formula	space group	system	method	remark	result
(111) slab in vacuum with 4 cation layers cut from bulk rhombohedral HfO$_2$ (space group R3)	-	hkl for a 5.1 × 5.1 × 5.1 Å cell, adsorbate-free, P+ and P− faces assigned as cut	r²SCAN+rVV10	not checked against measurements; the film left that phase as it relaxed, and what it became depends on the search	excess stress per surface in the direction of the 7.13 Å cell edge (positive values tensile) 2.66 N/m; surface excess stress per side of the slab, at right angles to the 7.13 Å cell axis (negative if compressive) -0.02 N/m; abs. excess shear stress (per face, along the 7.13 Å cell axis) 0.03 N/m
cyclo[CH$_2$CH$_2$CH$_2$CH$_2$CHCH]* → cyclo[CH$_2$CH$_2$CH$_2$CHCHCH]* + H* on Co(0001)	-	-	harmonic transition-state theory on rev-vdW-DF2	this method missed its lab check on barriers	base-10 logarithm of the forward reaction rate constant in s⁻¹ at 200 °C 11.4; base-10 logarithm of the forward reaction rate constant in s⁻¹ at 300 °C 11.7; base-10 logarithm of the forward reaction rate constant in s⁻¹ at 400 °C 11.9; log10 of the backward rate constant in site⁻¹ s⁻¹ at 300 °C and unit coverages 8.2; log10 of the reactive sticking coefficient at 300 °C 0.0
reaction Al(EtCp)* → Al* + (EtCp)* on Al-terminated RuAl(100)	-	-	r²SCAN+rVV10//rev-vdW-DF2	this method puts whole depositions too far uphill	reaction energy with each species adsorbed separately 0.05 eV
non-crystalline In–Ga–Zn oxide with [In]:[Ga]:[Zn] = 1:1:4	-	nearest metal to an H on metal at an O vacancy holding two H (charge 0)	LAK ΔSCF on r²SCAN geometries	not checked against measurements; a learned potential made the glass; some sites include a lasting rearrangement of the glass	mean Zn 2p core-level binding-energy shift over 5 Zn sites (relative to the Zn mean in the defect-free film) 0.18 eV; lowest Zn 2p chemical shift from the mean zinc binding energy in the defect-free film (5 sites where the atom is zinc) -0.22 eV; XPS binding-energy shift of Zn 2p from the zinc average in the defect-free film (highest value among 5 sites where the probed atom is Zn) 0.46 eV; 1-standard-deviation spread of the Zn 2p XPS chemical shift over the 5 sites at which that atom is zinc 0.29 eV
Mg-Hf co-doped wurtzite Al$_{0.75}$Sc$_{0.25}$N with 2.08% Mg and 2.08% Hf on the cation sites	-	stress-free, Al$_{34}$Sc$_{12}$HfMgN$_{48}$ SQS supercell, one configuration, monodomain	r²SCAN+rVV10	not checked against measurements	C11 323 GPa; C12 148 GPa; C13 130 GPa; C33 242 GPa; C44 103 GPa
germanium (Ge)	-	vacancy paired with an interstitial F atom, at the measured lattice, charge -2, spin 1/2, about C1 symmetry, nucleus: Ge with 4 Ge at 2.46 to 2.49 Å, 4.26 Å from the atom with the most spin	DD-PBE0 on HSE06 geometries	probably depends on the cell's size; sensitive to the k-mesh	net unpaired spin inside the atomic Voronoi polyhedron 0.032 electrons
Ru(CH$_2$CHCHCH) on O-precovered Ru(0001) (11.8 O/nm²)	-	1.02 nm² of surface per periodic cell	RPBE//rev-vdW-DF2	the same calculation in rev-vdW-DF2 missed its lab check on clean surfaces; it binds differently on the clean surface	adsorption energy difference from the bare surface (positive if weaker) 1.23 eV
Mg-Ti co-doped wurtzite GaN with 16.7% Mg and 16.7% Ti on the cation sites	-	fully relaxed Ga$_{32}$Mg$_8$Ti$_8$N$_{48}$ supercell, one special quasi-random structure	r²SCAN+rVV10	-	effective number of nearest neighbors of Ga 3.9; average bond length l$_{av}$ of Ga 1.947 angstrom; effective number of nearest neighbors of Mg 3.9; average bond length l$_{av}$ of Mg 2.053 angstrom; effective number of nearest neighbors of Ti 3.9; average bond length l$_{av}$ of Ti 1.924 angstrom
layer of SiH adsorbed on the scandium/silicon-terminated (010) facet of ScSi (indexed with c < a < b)	-	1.16 nm² of surface per periodic cell	r²SCAN+rVV10//rev-vdW-DF2	not checked against measurements; the program warned about an electronic state	E$_{form}$ per adsorbate (mean, 12.0 nm⁻², reference states SiH$_4$(g), H$_2$(g)) -0.14 eV; E$_{form}$ per adsorbate (mean, 13.8 nm⁻², reference states SiH$_4$(g), H$_2$(g)) -0.02 eV
amorphous SiO$_2$ surface bearing 4.1 OH groups per nm²	-	tetrakis(dimethylamido)hafnium adsorbed on a full inhibitor layer of methanesulfonic acid (bound by MeSO3H + OH* → CH3SO3* + H2O; 3.4 per nm²), less one molecule per cell,, cell footprint 1.45 nm²	HSE06-D3(BJ)//r²SCAN+rVV10	not checked against measurements; one patch of a glass that a learned potential made; the slab has a lower form	molecular adsorption energy (negative if bound) -0.83 eV
reaction of the F⁻ anion with the silicon nitride model compound Si(OH)$_3$-NH$_2$ to break the Si–N bond under aqueous conditions	-	no further explicit waters, etchant at 1 mol/L, associative path	PBE0-D3(BJ)/SMD//B3LYP-D4	this method missed its lab check; with so few waters the separated reactants lie too high, so the etchant seems too reactive	relative Gibbs energy of the pre-reactive complex (25 °C, separated reactants as zero) -36.5 kJ mol⁻¹; first transition-state free energy referenced to the reactants at infinite separation (silicon–fluorine bond formation, 25 °C) 24.1 kJ mol⁻¹; free energy ΔG of the reaction intermediate referenced to infinitely separated reactants (adduct, 25 °C) -18.1 kJ mol⁻¹; G(product complex) − G(separated reactants) at 25 °C -72.5 kJ mol⁻¹
SiH4 adsorbed on bare Si(111), with adatoms and rest atoms (2×2)	-	coverage 0.65 per nm², intact	RPA@PBEsol//r²SCAN+rVV10	not checked against measurements	energy of adsorption, negative when adsorption is favorable -0.18 eV
WO3	P21/c	Mg on W's site, in the growth that favours it most, with chemical potentials relative to the elements of -5.58 eV for Mg and -5.96 eV for W	r²SCAN with HSE06 band edges	not checked against measurements	defect formation energy at the valence band maximum (q = +2) 3.98 eV; defect formation energy at the valence band maximum (q = +1) 4.20 eV; defect formation energy at the valence band maximum (q = 0) 5.65 eV; defect formation energy at the valence band maximum (q = -1) 6.94 eV; defect formation energy at the valence band maximum (q = -3) 10.51 eV; defect formation energy at the valence band maximum (q = -4) 11.97 eV
CH$_3$CCH$_2$* → CH$_3$CCH* + H* on Ni/Si-terminated NiSi(111)	-	-	RPBE//rev-vdW-DF2	not checked against measurements	reaction energy with each species adsorbed separately 0.10 eV
gas-phase reaction InMe2(tBu) → InMe2 + tBu	-	-	CCSD(T)//PBE0-D3(BJ)	not checked against measurements	bond dissociation enthalpy (BDE) at 298 K 222.9 kJ mol⁻¹
Co–Tl pair (neutral atoms, isolated)	-	lowest-energy state found, separate α and β spatial orbitals	scalar-relativistic r²SCAN	-	net number of unpaired electrons at 0.35 Å 2; net number of unpaired electrons at 0.4 Å 2; net number of unpaired electrons at 0.45 Å 0.00; net number of unpaired electrons at 0.5 Å 0.00; net number of unpaired electrons at 0.6 Å 0.00; net number of unpaired electrons at 0.7 Å 0.00
scandium (Sc)	P6$_3$/mmc, No. 194	γ-line for a rigid shift of 1/3[$\bar{1}$$\bar{1}$23] on the (11$\bar{2}$2) plane	RPBE on r²SCAN geometries	not checked against measurements	γ$_{us}$ (normal relaxation only) 811 mJ/m²
an O vacancy near the interface of amorphous HfO2 on amorphous InGaZn4O7	-	1.8 Å into the amorphous HfO2 from interface 1, total charge +2, reaction: H in the O vacancy + H on a nearby anion → the vacancy + H2	HISS	one path at one site in one model; may include a change elsewhere in the stack; not checked against measurements	activation energy of the reverse reaction 0.91 eV
gas-phase reaction Al(SiH$_3$)⁺ → Al + SiH$_3$⁺	-	-	ωB97M-V//ωB97X-D3(BJ)	not checked against measurements	ΔE$_{diss}$(0 K) 3.10 eV
the gas-phase dissociation ZnMe(NHMe) → Zn(NHMe) + CH3	-	-	CCSD(T)//ωB97X-D3(BJ)	not checked against measurements	ΔE$_{diss}$(0 K) 3.35 eV
an isolated pair of neutral O and Nb atoms	-	lowest electronic state found, relative to the separate atoms	scalar-relativistic r²SCAN	not checked against measurements	potential energy of interaction with the atoms 1 Å apart 34.32 eV; potential energy of interaction with the atoms 1.1 Å apart 16.56 eV; potential energy of interaction with the atoms 1.2 Å apart 5.909 eV; potential energy of interaction with the atoms 1.3 Å apart -0.568 eV; potential energy of interaction with the atoms 1.4 Å apart -4.404 eV
the reaction Ti(N(CH3)2)2Cl2(g) + 2 SiCl4(g) + 4 H2(g) → TiSi2(s) + 2 CH3NCH2(g) + 10 HCl(g)	-	-	rev-vdW-DF2	this method missed its lab check, putting depositions too far uphill	ZPE-uncorrected reaction energy (electronic energies only) 10.41 eV; Gibbs reaction energy at 200 °C, all gases at 1 bar each 6.50 eV; Gibbs reaction energy at 300 °C, all gases at 1 bar each 5.76 eV; Gibbs reaction energy at 400 °C, all gases at 1 bar each 5.01 eV
Al adatom on the Al/Ni-terminated (211) surface of CsCl-type NiAl	-	ideal bulk-truncated surface	RPBE + transition-state theory with r²SCAN vibrations	the same calculation in r2SCAN missed its lab check on pure metals' adatoms	log10[D$_d$ (cm²/s)] across [01$\bar{1}$] at T = 300 °C -8.5; common logarithm of the surface mass-transport product δD (cm³/s) across [01$\bar{1}$] in stoichiometric material at 100 °C -24.0; common logarithm of the surface mass-transport product δD (cm³/s) across [01$\bar{1}$] in stoichiometric material at 300 °C -19.0; common logarithm of the surface mass-transport product δD (cm³/s) across [01$\bar{1}$] in stoichiometric material at 400 °C -17.6
non-crystalline In–Ga–Zn oxide with [In]:[Ga]:[Zn] = 1:3:2	-	In atom (bonded to 6 O; 2.74 Å from the defect) at interstitial H (charge +1; as a hydroxyl; nearest metals Zn at 2.5 Å, In at 2.5 Å, Ga at 2.5 Å, Zn at 2.6 Å and In at 2.7 Å)	r2SCAN	not checked against measurements; a learned potential made the glass; without the cell's charged background, about 0.2 eV higher per unit of positive charge; with the core hole its sign may differ	In 1s XPS binding energy shift (initial-state approximation) referenced to the mean of all In sites in the defect-free film 0.41 eV; change in the atom's initial-state In 1s binding energy on introducing the defect 0.12 eV